Q: What does DFT-r2SCAN give for CaPd4Zn2In [R-3m]?
A: The hyperbolic spectral bandwidth Δ(ħω) is 0.00 eV and the average interband ε₂ between 800 and 2500 nm is 19.

Q: What does r2SCAN+rVV10 give for PdTe2Se4 [Cmmm]?
A: The hyperbolic spectral bandwidth Δ(ħω) is 0.00 eV and the average interband ε₂ between 800 and 2500 nm is 75.

Q: What does DFT-r2SCAN give for Mg5PdPt6 [Immm, #71]?
A: The hyperbolic spectral bandwidth Δ(ħω) is 0.00 eV and the average interband ε₂ between 800 and 2500 nm is 36.

Q: What does DFT-r2SCAN give for Ni4CuZn5 [P4/mmm, #123]?
A: The hyperbolic spectral bandwidth Δ(ħω) is 0.00 eV and the average interband ε₂ between 800 and 2500 nm is 24.